Computed values

alpha-quartz SiO2 [P3221], C on Si's site next to a vacancy of Si, charge 0, C1 symmetry, atom: the defect's O, with 2 O as neighbours
functional: DFT-r2SCAN
remark: may depend on the cell's size and k-points
bond angle O-O-O: 107 degrees

amorphous indium-gallium oxide (1:5 In:Ga), Ga atom (bonded to 4 O; 3.16 Å from the defect) at an O vacancy (charge +2; the missing O was bonded to 3 Ga; nearest metals Ga at 1.7 Å, Ga at 2.1 Å, Ga at 2.2 Å, Ga at 2.4 Å and Ga at 3.2 Å)
functional: HSE06 on r²SCAN geometries
remark: such values missed their lab check; a learned potential made the glass; the sign means little, as η is near 1
quadrupole coupling C_Q of ⁷¹Ga: 35.6 MHz

gas-phase reaction ZrCp(OiPr)3 → ZrCpH(OiPr)2 + Me2CO
functional: PBE0-D3(BJ)
remark: not checked against measurements; the saddle lies below the separated products
activation enthalpy at 298 K (one step): 194.2 kJ/mol
activation entropy at 298 K and 1 bar (one step): -17 J/(mol K)

wurtzite AlN, Nᵢ center, charge +1, spin 1, about Cs symmetry, nucleus: N with 1 N at 1.27 Å and 2 Al at 1.90 to 1.92 Å, part of the defect and with the most spin, mean of 2 alike
functional: r²SCAN on HSE06 geometries
remark: in a test radical the isotropic part was over 25% off the all-electron value
isotropic ¹⁴N hyperfine coupling a: 21.0 MHz
axial ¹⁴N hyperfine coupling b (A∥ = a + 2b): 12.7 MHz